Simulation summary

rev-vdW-DF2//r²SCAN+rVV10 gives the reaction [C5H7O2]* + Ru(chd)(CO)3 → [C5H7O2]Ru(chd)(CO)2* + CO (Ru(chd)(CO)3 = tricarbonyl(1,3-cyclohexadiene)ruthenium) at a full inhibitor layer of acetylacetone (enol) (bound by Hacac → C5H7O2* + ½ H2; 3.4 per nm²) on bare TiN(100) surface (lateral cell area: 1.78 nm²) (remark: not checked against measurements; a structure isn't fully relaxed; from a constrained structure, not a true saddle) a transition-state energy (relative to the separated reactants) of 5.36 eV.
optB88-vdW//r²SCAN+rVV10 gives the reaction [C2H3O2]* + HfCp2Cl2 → Cl* + [C2H3O2]Hf(C5H5)2Cl (HfCp2Cl2 = dichlorobis(cyclopentadienyl)hafnium) at a full inhibitor layer of acetic acid (bound by AcOH + OH* → C2H3O2* + H2O; 3.4 per nm²), less one molecule per cell, on amorphous SiO₂ surface with an OH density of 4.1 nm⁻² (lateral cell area: 1.45 nm²) (remark: not checked against measurements; one patch of a glass that a learned potential made; the slab has a lower form) a transition-state energy (relative to the separated reactants) of 1.18 eV, an activation barrier (from the adsorbed state) of 2.39 eV, a reaction energy (from the separated reactants to the adsorbed products) of -0.46 eV and a reaction energy (from the separated reactants to the separated products) of 0.45 eV.
HSE06-D3(BJ)//r²SCAN+rVV10 gives the reaction Mo(cht)(CO)3 → Mo(cht)(CO)2* + CO (Mo(cht)(CO)3 = tricarbonyl(cycloheptatriene)molybdenum) at a full inhibitor layer of butanal (bound by butanal → C4H8O*; 0.9 per nm²) on amorphous Si₃N₄ with surface densities of 4.3 NH₂ and 4.3 NH per nm² (lateral cell area: 1.16 nm²) (remark: not checked against measurements; an unconfirmed saddle; its edge-sharing tetrahedra may be unusually reactive; one patch of a glass that a learned potential made; the slab has a lower form) a transition-state energy (relative to the separated reactants) of 0.46 eV, an activation barrier (from the adsorbed state) of 1.47 eV and a shift of the transition-state energy by the inhibitor (inhibited less uninhibited surface, each at its best site) of -0.03 eV.
r²SCAN+rVV10 predicts that the reaction [CH3O3S]* + HfCl4 → Cl* + [CH3O3S]HfCl3* at a full inhibitor layer of methanesulfonic acid (bound by MeSO3H → CH3SO3* + ½ H2; 5.4 per nm²) on bare Cu(111) (1.48 nm² cell) (remark: not checked against measurements; the reference layer relaxed to a lower form) has a transition-state energy (relative to the separated reactants) of 0.07 eV, an activation barrier (from the adsorbed state) of 1.13 eV and a reaction energy (from the separated reactants to the adsorbed products) of -1.67 eV.
optB88-vdW//r²SCAN+rVV10 predicts that the reaction [CHO2]* + HfCl4 → Cl* + [CHO2]HfCl3* at a full inhibitor layer of HCOOH (bound by HCOOH + OH* → CHO2* + H2O; 6.7 per nm²), less one molecule per cell, on amorphous HfO2 with 6.7 OH per nm² (1.19 nm² cell) (remark: not checked against measurements; from a constrained structure, not a true saddle; one patch of a glass that a learned potential made) has a transition-state energy (relative to the separated reactants) of -0.97 eV and an activation barrier (from the adsorbed state) of 0.31 eV.
rev-vdW-DF2//r²SCAN+rVV10 predicts that the reaction [C5H7O2]* + Mo(NtBu)2(NMe2)2 → NMe2* + [C5H7O2]Mo(NtBu)2(NMe2)* (Mo(NtBu)2(NMe2)2 = bis(tert-butylimido)bis(dimethylamido)molybdenum) at a full inhibitor layer of acetylacetone (enol) (bound by Hacac → C5H7O2* + ½ H2; 3.3 per nm²) on clean (110) facet of Mo (lateral cell area: 1.54 nm²) (remark: not checked against measurements; from a constrained structure, not a true saddle) has a transition-state energy (relative to the separated reactants) of 4.02 eV and an activation barrier (from the adsorbed state) of 4.66 eV.
r²SCAN+rVV10 gives the reaction Hf(NMe2)4 → Hf(NMe2)3* + NMe2* (Hf(NMe2)4 = tetrakis(dimethylamido)hafnium) at a full inhibitor layer of N,N-dimethylaniline (bound by PhNMe2 → C8H10N* + ½ H2; 2.0 per nm²) on clean (110) facet of W (lateral cell area: 1.48 nm²) (remark: not checked against measurements; from a constrained structure, not a true saddle) a transition-state energy (relative to the separated reactants) of 1.90 eV, an activation barrier (from the adsorbed state) of 2.81 eV and a shift of the transition-state energy by the inhibitor (inhibited less uninhibited surface, each at its best site) of 5.48 eV.
optB88-vdW//r²SCAN+rVV10 gives the reaction AlMe2(OiPr) → AlMe(OiPr)* + Me* (AlMe2(OiPr) = isopropoxodimethylaluminium) at a full inhibitor layer of bis(dimethylamino)dimethylsilane (bound by SiMe2(NMe2)2 → SiC6H17N2* + ½ H2; 1.9 per nm²), less one molecule per cell, on clean (0001) facet of Ru (lateral cell area: 1.57 nm²) (remark: not checked against measurements; from a constrained structure, not a true saddle) a transition-state energy (relative to the separated reactants) of -1.90 eV and an activation barrier (from the adsorbed state) of 0.15 eV.
optB88-vdW//r²SCAN+rVV10 gives the reaction O-H* + MoCl5 → O-MoCl4* + HCl at a full inhibitor layer of pivalic acid (bound by tBuCOOH + OH* → C5H9O2* + H2O; 3.6 per nm²), less one molecule per cell, on amorphous Al2O3 with 7.2 OH per nm² (1.11 nm² cell) (remark: not checked against measurements; from a constrained structure, not a true saddle; one patch of a glass that a learned potential made; the slab has a lower form; the true top may be higher) a transition-state energy (relative to the separated reactants) of 0.11 eV, an activation barrier (from the adsorbed state) of 1.13 eV and a shift of the transition-state energy by the inhibitor (inhibited less uninhibited surface, each at its best site) of 1.34 eV.
ωB97M-V//r²SCAN+rVV10 predicts that the reaction O-H* + Hf(MeCp)2Me(OMe) → O-Hf(MeCp)2Me* + MeOH (Hf(MeCp)2Me(OMe) = methoxo(methyl)bis(methylcyclopentadienyl)hafnium) on amorphous Ta₂O₅ surface with an OH density of 4.7 nm⁻² (lateral cell area: 1.27 nm²) (remark: r2SCAN+rVV10 missed its lab check on barriers; one patch of a glass that a learned potential made; the slab has a lower form) has a transition-state energy (relative to the separated reactants) of -1.28 eV.
r²SCAN+rVV10 gives the reaction Si-F + H2 → Si-H + HF of one molecule with one Si-F bond in fluorine-doped silicate glass (SiOF) with 7 at% F (Si₃₆F₈O₆₈ supercell) (average of 3 typical bonds) (remark: barely checked against measurements; the glass is a bond-switching model; probably about 0.2 eV too low, to judge by coupled cluster on molecules) a transition-state energy (relative to the free gas and the empty glass) of 2.57 eV and an activation barrier (from the molecule's lowest state beside the bond) of 2.68 eV.
HSE06-D3(BJ)//r²SCAN+rVV10 predicts that the reaction O-H* + Hf(NMe2)4 → O-Hf(NMe2)3* + HNMe2 (Hf(NMe2)4 = tetrakis(dimethylamido)hafnium) at a full inhibitor layer of butylphosphonic acid (bound by BuPO3H2 + OH* → PC4H10O3* + H2O; 4.5 per nm²) on hydroxylated m-ZrO₂(1̄11) with 4.5 bridging OH/nm² (lateral cell area: 1.33 nm²) (remark: not checked against measurements; from a constrained structure, not a true saddle; the reference layer relaxed to a lower form) has a transition-state energy (relative to the separated reactants) of 10.51 eV, an activation barrier (from the adsorbed state) of 11.25 eV and a shift of the transition-state energy by the inhibitor (inhibited less uninhibited surface, each at its best site) of 13.22 eV.
r²SCAN+rVV10 predicts that the reaction O-H* + MoO2Cl2 → O-MoO2Cl* + HCl at a full inhibitor layer of 3-hexyne (bound by hexyne + H* → C6H11*; 2.7 per nm²), less one molecule per cell, on amorphous MoO₃, OH coverage 4.1 nm⁻² (native MoOx model) (lateral cell area: 1.46 nm²) (remark: not checked against measurements; from a constrained structure, not a true saddle; one patch of a glass that a learned potential made; the products lie above the transition state) has a transition-state energy (relative to the separated reactants) of 0.00 eV and a shift of the transition-state energy by the inhibitor (inhibited less uninhibited surface, each at its best site) of -0.02 eV.
optB88-vdW//r²SCAN+rVV10 gives the reaction [C4H9S]* + HfCl4 → Cl* + [C4H9S]HfCl3 at a full inhibitor layer of butanethiol (bound by BuSH → C4H9S* + ½ H2; 6.1 per nm²), less one molecule per cell, on bare Co(0001) (1.47 nm² cell) (remark: not checked against measurements; from a constrained structure, not a true saddle; the products lie above the transition state; the top may be a constrained point on the way into the layer) a transition-state energy (relative to the separated reactants) of 0.01 eV.
r²SCAN on r²SCAN+rVV10 geometries gives the reaction Si-O + H2 → Si-H + H-O of one molecule with one Si-O bond in hydrogen-free a-SiOC containing 9 at.% carbon (Si₄₂C₁₀O₆₄ cell) (for one reaction site picked to give a low-energy product, where O joining 2 Si at 125° is displaced from Si bonded to 3 O and 1 C, breaking a 1.68 Å bond) (remark: barely checked against measurements; the glass is a bond-switching model; probably about 0.2 eV too low, to judge by coupled cluster on molecules) a transition-state energy (relative to the free gas and the empty glass) of 1.54 eV and an activation barrier (from the molecule's lowest state beside the bond) of 1.58 eV.
rev-vdW-DF2//r²SCAN+rVV10 gives the reaction Hf(NMe2)4 → Hf(NMe2)3* + NMe2* (Hf(NMe2)4 = tetrakis(dimethylamido)hafnium) at a full inhibitor layer of 3-hexyne (bound by hexyne → C6H9* + ½ H2; 3.0 per nm²) on clean (111) facet of Pt (lateral cell area: 1.67 nm²) (remark: not checked against measurements; from a constrained structure, not a true saddle) a transition-state energy (relative to the separated reactants) of 3.98 eV, an activation barrier (from the adsorbed state) of 4.63 eV and a shift of the transition-state energy by the inhibitor (inhibited less uninhibited surface, each at its best site) of 6.54 eV.
r²SCAN on r²SCAN+rVV10 geometries gives the reaction Si-CH3 + HF → Si-F + CH4 of one molecule with one Si-CH3 bond in organosilica glass (SiCOH) with equimolar CH3 and Si (model composition Si₂₂C₂₂O₃₃H₆₆) (a single 1.86 Å bond, picked for its low TS energy, between the attacked Si (bound to 2 O, 2 C) and the leaving C (bound to 3 H, 1 Si, angles to the bond 110°, 111°, 112°)) (remark: barely checked against measurements; the glass is a bond-switching model; probably about 0.2 eV too low, to judge by coupled cluster on molecules) a transition-state energy (relative to the free gas and the empty glass) of 1.35 eV and an activation barrier (from the molecule's lowest state beside the bond) of 1.75 eV.
r²SCAN+rVV10 predicts that the reaction Si-N + NH3 → Si-NH2 + H-N of one molecule with one Si-N bond in amorphous phase of Hf₂Si₂O₅N₂ (one reaction site chosen for its low-lying saddle point, scissile bond 1.78 Å, target Si with a first shell of 2 O and 2 N, leaving N with 1 Si and 3 Hf at 98°, 112° and 136° to the scissile bond) (remark: barely checked against measurements; a learned potential made the glass; probably about 0.2 eV too low, to judge by coupled cluster on molecules; the search is unsure in glasses with a metal; the highest of 2 saddles; a higher saddle may lie on the way) has a transition-state energy (relative to the free gas and the empty glass) of -0.18 eV.
r²SCAN on r²SCAN+rVV10 geometries gives the reaction Si-C + NH3 → Si-NH2 + H-C of one molecule with one Si-C bond in hydrogenated amorphous silicon carbonitride (SiCN:H) with 39% H (modelled as Si36N22C28H54) (at one 1.85 Å bond picked as typical, with the attacked Si bonded to 1 N and 3 C, and the leaving C to 1 H and 3 Si at angles of 104°, 111° and 116° to the bond) (remark: barely checked against measurements; the glass is a bond-switching model; probably about 0.2 eV too low, to judge by coupled cluster on molecules) a transition-state energy (relative to the free gas and the empty glass) of 3.47 eV and an activation barrier (from the molecule's lowest state beside the bond) of 3.67 eV.
rev-vdW-DF2 on r²SCAN+rVV10 geometries predicts that the reaction Si-N + NH3 → Si-NH2 + H-N of one molecule with one Si-N bond in Si₄₄N₆₂H₂₆ supercell representing amorphous SiN:H with 20 at% H (min. found across such bonds) (remark: barely checked against measurements; the glass is a bond-switching model; probably about 0.2 eV too low, to judge by coupled cluster on molecules; includes a lasting rearrangement of the glass) has a transition-state energy (relative to the free gas and the empty glass) of 0.32 eV.
r²SCAN+rVV10 predicts that the reaction Si-CH3 + HCl → Si-Cl + CH4 of one molecule with one Si-CH3 bond in amorphous hydrogenated silicon carbide (a-SiC:H) containing 42 at.% hydrogen (Si₄₀C₄₄H₆₀ model) (at one 1.88 Å bond picked for a low transition state and as typical, with the attacked Si bonded to 4 C, and the leaving C to 3 H and 1 Si at angles of 106°, 108° and 120° to the bond) (remark: barely checked against measurements; the glass is a bond-switching model; probably about 0.2 eV too low, to judge by coupled cluster on molecules; a higher saddle may lie on the way) has a transition-state energy (relative to the free gas and the empty glass) of 1.15 eV and an activation barrier (from the molecule's lowest state beside the bond) of 0.89 eV.
r²SCAN+rVV10 gives the reaction Si-C + NH3 → Si-NH2 + H-C of one molecule with one Si-C bond in amorphous organosilicate dielectric (SiCOH) with a CH₂ bridge fraction of 0.25 (model composition Si₃₂C₁₆O₄₈H₃₂) (average of 3 typical bonds) (remark: barely checked against measurements; the glass is a bond-switching model; probably about 0.2 eV too low, to judge by coupled cluster on molecules) a transition-state energy (relative to the free gas and the empty glass) of 2.24 eV and an activation barrier (from the molecule's lowest state beside the bond) of 2.64 eV.